DFT results

At the optB86b-vdW level, PrOI [P4/nmm] shows a D_calc of 6.11 g cm⁻³ and a formation energy ΔEcp relative to the most competing phases of -149 meV per atom.